First-principles data

At the rMS-RPBEl level, CuGaSe2 (P-4m2) shows a formation energy of -0.38 eV per atom. As measured, CuGaSe2 (I-42d) has a formation enthalpy of -316.6 kJ/mol, or -0.8203 eV/atom. At the DFT (r2SCAN) level, cubic beryllium monosulfide (Fm$\bar{3}$m, cubic) shows a volume of 12.4 Å³ per atom. At the DFT-PBEsol level, cubic BiAgSrBa (F$\bar{4}$3m, cubic) (remark: without LO-TO splitting) shows a highest zone-center phonon frequency of 99 cm⁻¹. At the DFT-PBEsol level, monoclinic Ba$_2$Ga$_3$Si$_3$In$_2$ (C2, monoclinic) shows a mean distance from Ga to its 4 nearest neighbours of 2.637 Å and a mean distance from Si to its 4 nearest neighbours of 2.666 Å. At the MS2 level, trigonal GaIn$_3$Ag$_4$O$_8$ (P$\bar{3}$m1, trigonal) shows a calculated band gap of 0.34 eV. At the LAK level, Sc4InC2S (P-6m2) shows a formation energy of -1.07 eV per atom. At the DFT-PBEsol level, cotunnite HfO2 (Pnma) shows a static dielectric constant of 25.8. Experimentally, HfO2 (phase not stated) has a static permittivity of 25 (298 K). At the DFT-PBEsol level, monoclinic HfGaInZnN$_4$ (Pm, monoclinic) shows a shear modulus (Hill average) of 56.06 GPa, a Young's modulus (Hill average) of 149.7 GPa, a Poisson's ratio (Hill average) of 0.335, a longitudinal speed of sound in a polycrystal of 5.477 km/s and a transverse speed of sound in a polycrystal of 2.728 km/s. At the hybrid DFT (HSE06) level, orthorhombic Sn$_5$Ge$_2$Si$_3$ (Imm2, orthorhombic) (-2.4% biaxial strain parallel to (100)) shows a calculated band gap of 0.00 eV. According to DFT-PBEsol, B3 beryllium selenide has a volume of 16.9 Å³ per atom. At the DFT-PBEsol level, orthorhombic PdPt$_5$Si$_3$ (Amm2, orthorhombic) shows a density of states within about 0.2 eV of the Fermi level of 0.211 states/eV per atom, a shear modulus (Hill average) of 49.38 GPa, a Young's modulus (Hill average) of 138.2 GPa, a Poisson's ratio (Hill average) of 0.400, a longitudinal speed of sound in a polycrystal of 4.426 km/s and a transverse speed of sound in a polycrystal of 1.808 km/s. According to DFT-PBEsol, cubic PdLi$_2$Sb (F$\bar{4}$3m, cubic) has a formation energy of -0.67 eV per atom. At the rVV10 level, rhombohedral ScSb$_3$SeTe$_5$ (R3m, rhombohedral) (remark: doubtful: the gap is so narrow that the bands may be inverted) shows a mean electron effective mass of 0.38 electron masses. At the DFT-PBEsol level, rhombohedral Zn$_2$HgCdO$_4$ (R3m, rhombohedral) shows a formation energy of -0.99 eV per atom. At the PET-OMat-S (machine-learned potential) level, orthorhombic Cu$_3$BaO$_4$ (Cmmm, orthorhombic) (+2% biaxial strain parallel to (010)) shows an energy relative to the unstrained cell of 5.197 meV/atom and a mean in-plane stress, positive in tension of 2.654 GPa. At the DFT (r2SCAN) level, AlN (P42/mnm) (+1.5% uniaxial strain along [110]) shows a lattice constant a of 5.317 Å, a lattice constant c of 3.087 Å, a density of 3.121 g/cm³, a mean distance to the nearest neighbour of 1.866 Å, a shortest distance from N to its first shell of neighbours of 1.861 Å and a longest distance from N to its first shell of neighbours of 1.918 Å. In the lab, unstrained AlN (P63mc) shows a density of 3.3 g/cm³ (ceramic, 99% purity). According to r²SCAN+D3(BJ), SnPtS3Se (Cm) (+3% uniaxial strain along [001]) has a calculated band gap of 0.65 eV. At the hybrid DFT (HSE06) level, SrAgSi (P63/mmc) (on the lattice of SrCuSi) shows a calculated band gap of 0.00 eV. At the hybrid DFT (HSE06) level, trigonal TiZrTa$_2$N$_4$ (P3m1, trigonal) shows a density of states within about 0.2 eV of the Fermi level of 0.255 states/eV per atom. According to DFT (LDA), orthorhombic Zn$_2$CdMgO$_4$ (Amm2, orthorhombic) has a calculated band gap of 0.67 eV. At the DFT (r2SCAN) level, tetragonal CuZrHf (P4/mmm, tetragonal) shows a formation energy of -0.15 eV per atom. According to hybrid DFT (HSE06), orthorhombic WNb$_2$ZrP$_4$ (Pmm2, orthorhombic) (constrained to the TaNb$_2$WP$_4$ lattice) has a density of states within about 0.2 eV of the Fermi level of 0.222 states/eV per atom. According to DFT-PBEsol, trigonal Ga$_2$Mo$_3$TiC$_2$ (P3m1, trigonal) has a bulk modulus of 196 GPa. At the DFT (r2SCAN) level, orthorhombic Cu$_4$BaAs$_2$ (Cmmm, orthorhombic) shows a formation energy of -0.43 eV per atom. At the DFT (LDA) level, monoclinic zinc tungsten oxide (P2/c, monoclinic) (uniaxial strain ε = -1.2% along [001]) shows a calculated band gap of 2.79 eV. According to DFT (r2SCAN), orthorhombic scandium orthoniobate (Pnc2, orthorhombic) (remark: doubtful) has a hole mass (harmonic mean over directions) of 3.152 m_e. At the DFT-PBEsol level, orthorhombic MoHfCN (Pmn2$_1$, orthorhombic) (remark: without LO-TO splitting) shows a highest zone-center phonon frequency of 659 cm⁻¹. At the DFT-PBEsol level, cubic ZnSr$_3$O (Pm$\bar{3}$m, cubic) shows a density of states within about 0.2 eV of the Fermi level of 0.963 states/eV per atom, a Drude plasma energy (mean over directions) of 2.935 eV, a resistivity times mean free path, ρλ (mean over directions) of 20.28 10⁻¹⁶ Ω m², a shear modulus (Hill average) of 20.37 GPa, a Young's modulus (Hill average) of 51.49 GPa and an elastic constant C11 of 53.19 GPa. According to DFT-PBEsol, cubic IrHf$_2$Mg (Fm$\bar{3}$m, cubic) has a bulk modulus of 147 GPa. According to r²SCAN+D3(BJ), trigonal Al$_2$LaSi$_2$ (P$\bar{3}$m1, trigonal) has a formation energy of -0.47 eV per atom. At the hybrid DFT (HSE06) level, orthorhombic CuNiRuTa (Pmmm, orthorhombic) (-2.4% biaxial strain parallel to (001)) shows a calculated band gap of 0.00 eV. At the DSH level, Al2PBi (I-42d) (+3% uniaxial strain along [001], other dimensions held) shows a calculated band gap of 1.59 eV.